| Formula | Space group | System | Theory | Remark | Result |
|---|---|---|---|---|---|
| m-hafnium dioxide | - | strontium atom occupying a hafnium lattice site neighboring a hydrogen interstitial defect, charge 0, spin 1/2, about C1 symmetry, nucleus: O with 1 O at 2.08 Å and 4 Hf at 2.18 to 2.44 Å, 2.08 Å from the atom with the most spin | HSE06 | this charge is never the stable one | ¹⁷O Fermi contact term -81.6 MHz; electron–nuclear dipolar coupling constant T for ¹⁷O (A∥ = A$_{iso}$ + 2T) -67.0 MHz; ¹⁷O nuclear quadrupole coupling e²Qq/h -6.32 MHz; EFG asymmetry (V$_{xx}$ − V$_{yy}$)/V$_{zz}$ 0.05; net unpaired spin inside the atomic Voronoi polyhedron 0.409 electrons; spin-up minus spin-down s occupation in the atom's PAW sphere 0.013 electrons |
| monoclinic zirconium oxide | P2$_1$/c | gallium atom occupying a zirconium lattice site neighboring a nitrogen atom occupying an oxygen lattice site, charge +1, spin 1/2, on the O site with 3 Zr at a mean 2.09 Å, about C1 symmetry, nucleus: O with 3 Zr at 2.03 to 2.19 Å, 2.84 Å from the atom with the most spin | HSE06 | this charge is never the stable one | ¹⁷O Fermi contact term -6.38 MHz; electron–nuclear dipolar coupling constant T for ¹⁷O (A∥ = A$_{iso}$ + 2T) -3.24 MHz; ¹⁷O nuclear quadrupole coupling e²Qq/h 0.83 MHz; EFG asymmetry (V$_{xx}$ − V$_{yy}$)/V$_{zz}$ 0.72; net unpaired spin inside the atomic Voronoi polyhedron 0.018 electrons; spin-up minus spin-down s occupation in the atom's PAW sphere 0.001 electrons |
| ordered Hf$_{0.5}$Zr$_{0.5}$O$_2$ | Pc | silicon atom occupying a hafnium lattice site neighboring interstitial oxygen, polar orthorhombic phase, Hf and Zr in alternate (001) planes, charge -1, spin 1/2, about C1 symmetry, nucleus: O with 1 Si at 1.75 Å, 1 O at 1.98 Å and 2 Zr at 2.14 to 2.29 Å, part of the defect and with the most spin | DD-PBE0 on HSE06 geometries | this charge is never the stable one | ¹⁷O Fermi contact term -68.7 MHz; electron–nuclear dipolar coupling constant T for ¹⁷O (A∥ = A$_{iso}$ + 2T) -80.9 MHz; net unpaired spin inside the atomic Voronoi polyhedron 0.478 electrons |
| sapphire (aluminium oxide) | - | carbon atom occupying an aluminum lattice site neighboring a calcium atom occupying an aluminum lattice site, charge -3, spin 1/2, about C1 symmetry, nucleus: O with 3 Al at 1.75 to 1.83 Å, 2.4 Å from the atom with the most spin | r2SCAN on HSE06 geometries | in a test radical the isotropic part was over 25% off the all-electron value | ¹⁷O Fermi contact term -56.2 MHz; electron–nuclear dipolar coupling constant T for ¹⁷O (A∥ = A$_{iso}$ + 2T) -10.7 MHz |